Simulation summary

compound & space group & functional & remark & Pugh ratio (K/G) & longitudinal elastic wave velocity (v$_l$) [km/s] & v$_t$ [km/s] & mean sound velocity v$_m$ [km/s] & θ$_D$ [K] & minimal lattice thermal conductivity (k$_{min}$) [W/m-K] \\
\hline
V$_6$FeIr & Pm$\bar{3}$, No. 200 & DFT (r2SCAN) & metallic, and in good metals electrons carry most of the heat & 1.93 & 6.49 & 3.59 & 4.00 & 506 & 1.4 \\
Y$_2$PdGa$_6$ & Fm$\bar{3}$m, No. 225 & DFT (r2SCAN) & metallic, and in good metals electrons carry most of the heat & 2.24 & 4.59 & 2.43 & 2.71 & 305 & 0.75 \\
HfNi$_2$Si$_3$ & I4/mmm, No. 139 & DFT (r2SCAN) & metallic, and in good metals electrons carry most of the heat & 1.72 & 6.43 & 3.68 & 4.09 & 508 & 1.3 \\
Co2Mn3Fe(PO4)6 & P1 & r2SCAN+U & - & 3.20 & 7.65 & 3.60 & 4.05 & 531 & 1.6 \\
Ni$_3$Pt$_5$ & P4/mmm, No. 123 & DFT (r2SCAN) & metallic, and in good metals electrons carry most of the heat & 2.46 & 4.63 & 2.37 & 2.66 & 331 & 0.91 \\
La$_{12}$MgAl$_3$ & P4/mmm, No. 123 & DFT (r2SCAN) & metallic, and in good metals electrons carry most of the heat & 1.79 & 3.28 & 1.86 & 2.06 & 194 & 0.39 \\
Nb$_3$S$_5$ & P1, No. 1 & DFT (r2SCAN) & metallic, and in good metals electrons carry most of the heat & 1.44 & 5.89 & 3.54 & 3.92 & 442 & 1.0 \\
Sc$_{12}$Cu$_6$Ag & Im$\bar{3}$, No. 204 & DFT (r2SCAN) & metallic, and in good metals electrons carry most of the heat & 2.60 & 5.04 & 2.54 & 2.85 & 314 & 0.77 \\